crystal	case	theory	mean bond length from Sb to F [Å]	mean bond length from Sb to oxo [Å]	mean bond length from Sb to hydroxide [Å]	number of hydrogen bonds donated to the outer waters	number of hydrogen bonds accepted from the outer waters
aqueous [SbOF4(OH)]²⁻	octahedral, singlet	B3LYP-D4/C-PCM with 12 explicit outer waters	1.995	1.894	1.973	1	8